Calculated properties

When HfMoSe5 in I4mm is calculated with DFT-PBEsol, the D(E) averaged from about 0.2 eV below to about 0.2 eV above EF is 0.625 states/eV per atom.